Computed values

SnSiGe2 (space group P3m1), (11-20) surface, 6.1 Å film, hydrogen-capped; DFT (PBE); electron affinity 3.1 eV
chalcopyrite AgAlS2 (space group I-42d, No. 122), Ga on the Al site (GaAl), 1 in 8; DFT (r2SCAN); lattice constant a 5.727 Å; lattice constant c 10.34 Å; mean distance from the doped site to its 4 nearest neighbours 2.284 Å; change in volume per atom 0.189 %
MgZnO2 (space group Cm, No. 8), neutral Mg vacancy (VMg) (site 2 of 3), 36-atom cell, from the pure elements; DFT (PBE); defect formation energy 8.1 eV
In4Se3S, atomically thin sheet; DFT (r2SCAN) (remark: doubtful); ionization energy 6.3 eV
SnSiO4(110) slab (space group C2221, No. 20), 10.2 Å film; PBE0@PBE; electron affinity 5.1 eV
Ge3Si7 (space group Imm2, No. 44); DFT (r2SCAN) (remark: doubtful: it includes the strain energy of another functional's geometry); energy of formation 0.0 eV/atom
Sn2SiGeO8 (space group Immm, No. 71); DFT (PBE); bulk modulus 190 GPa
Co2NiSi6(100) slab (space group I4/mmm, No. 139), 7.5 Å film; DFT (r2SCAN); work function 5.1 eV
Ga3BAs4 (space group P-43m, No. 215); DFT (r2SCAN); volume 20 Å³/atom
Bi2InSb3Te9 (space group Cm, No. 8); PBE+D3(BJ); energy of formation -0.2 eV/atom
MnFeNi (space group P3m1, No. 156), neutral Fe antisite on the Mn site (FeMn), 27-atom cell, from the pure elements; DFT (r2SCAN) (remark: doubtful: it includes the strain energy of another functional's geometry); defect formation energy -2.7 eV
GeSi9 (space group I-4, No. 82), B on the Si site (BSi) (site 1 of 3), 1 in 27; PET-OMat-S (machine-learned potential); substitution energy 0.4 eV
SiGe3 (space group Imm2, No. 44); DFT (PBE); highest zone-centre vibration of the computed cell 380.3 cm⁻¹; energy of mixing from Ge and Si in the P63/mmc structure 17.46 meV/atom
Mg2TiGeO6 (space group R3, No. 146), neutral Mg vacancy (VMg) (site 2 of 2), 40-atom cell, from the pure elements; BLYP (remark: doubtful: it includes the strain energy of another functional's geometry); defect formation energy 9.0 eV
PbSnO2 (space group P4mm, No. 99), atomically thin sheet, 1 layer; DFT (r2SCAN) (remark: doubtful); ionization energy 6.0 eV
4H-Ag (space group P63/mmc, No. 194); PBE+D3(BJ) (remark: doubtful); density of states within about 0.4 eV of the Fermi level 0.270 states/eV per atom
AuAl (space group P21/m), (100) surface, 6.4 Å film; MACE-MPA-0 (machine-learned potential) (remark: doubtful); surface energy 1.0 J/m2
Ga2AlPAs2(11-20) slab (space group P3m1, No. 156), 7.9 Å film; PBE+D3(BJ) (remark: doubtful: it includes the strain energy of another functional's geometry); surface energy 0.9 J/m2
Pb5Se4Te (space group C2/m), (100) surface, 12.6 Å film; PET-OMat-S (machine-learned potential); surface energy 0.3 J/m2
HfTiO4 (space group Pc, No. 7), neutral O vacancy (VO) (next to 2 Hf and 2 Ti), 24-atom cell, from the pure elements; DFT (PBEsol) (remark: doubtful: a label or description may not fit the structure that was computed); defect formation energy 5.6 eV
W2MoReSe7S, atomically thin sheet; DFT (PBEsol); mean distance to the nearest neighbour 2.478 Å; height between the outermost atoms 3.495 Å; lattice constant a 3.238 Å; lattice constant b 11.19 Å; mean distance from S to its 3 nearest neighbours 2.375 Å; mean distance from Se to its 3 nearest neighbours 2.523 Å
TiCrO4(100) slab (space group Pmn21, No. 31), 4.4 Å film; WC; ionization energy 5.1 eV
diamond (C), (110) facet, 7.5 Å film, hydrogen-capped; HSE06@PBE; ionization energy 3.7 eV
SiO2 (space group P1); rVV10 (remark: doubtful: it includes the strain energy of another functional's geometry); energy of formation -2.8 eV/atom; vs measured: SiO2 (phase not stated): formation enthalpy -911 kJ/mol